Computed values

With optB86b-vdW, we obtain for Sr2Ru4Si3Ge [Amm2] (at 7.5 GPa) a calculated electronic band gap of 0.00 eV.